Calculated properties

LuMnSn2 in Pbam by r²SCAN → shear modulus G 46 GPa, modulus of elasticity in tension 113 GPa